DFT results

According to MS-PBEl, the (010) surface plane of monoclinic intermetallic InSn3Bi (P21/m) (6.0 Å film) (remark: doubtful: it includes the strain energy of another functional's geometry) has a surface energy of 0.37 J/m2.